LiMgPO4 (#62); HSE06; calculated band-gap energy: 7.64 eV
Sr4Ca11CuO16 (#139); r2SCAN0; D_calc: 4.03 g cm⁻³; energy relative to competing phases: 95 meV/atom